First-principles data

[PBEsol] VPd₃ (No. 221), bismuth incorporated on the vanadium sublattice (Bi_V), 1/8 substitution (remark: not the ground state): a-axis lattice constant = 3.867 Å, mean dopant–neighbour distance over the 12 closest atoms = 2.829 Å, volumetric strain based on volume per atom = 2.360 %
[r2SCAN] Ca₂PtZn₃Ga₄ (No. 115): a-axis lattice constant = 4.198 Å, cell length c = 10.66 Å